First-principles data

| Compound | System | Method | Remark | Fermi level, counted upwards from the conduction band minimum, at which the ion takes two electrons and parts into a neutral O vacancy and a distant ion (charge +1) [eV] |
|---|---|---|---|---|
| single F-for-O substitution in a low-density model of amorphous InGaZnO₄ at 5.53 g/cm³ | oxygen site, original nearest neighbors: Ga 1.81 Å, Zn 1.92 Å, In 2.13 Å | hybrid DFT (HSE06) | a learned potential made the glass; not checked against measurements; one site in one model | 0.12 |